{"formula": "Ga2Al2BN5", "sg": "R3m", "xc": "r²SCAN+rVV10", "electron effective mass m* [m0]": 0.42}